crystal & symmetry & system & method & formation energy [eV/atom] \\
\hline
Li2Ta3S6 & C2/m & no spin & optB86b-vdW & -1.20 \\